## amorphous InGaZnO4 generated with a cooling rate of 270 K/ps, O atom (bonded to 2 In and 2 Zn at 2.04 to 2.37 Å), defect-free, melt-quenched sample 4
LAK on r2SCAN geometries results
remark: such values missed their lab check; a learned potential made the glass
¹⁷O quadrupole coupling constant (C_Q): 2.02 MHz